- C2 Hf1 Si1 [R3m, no. 160], neutral antisite Si on the Hf sublattice (Si(Hf)), 28-atom supercell, referenced to the pure elements: PBE formation enthalpy 0.19 eV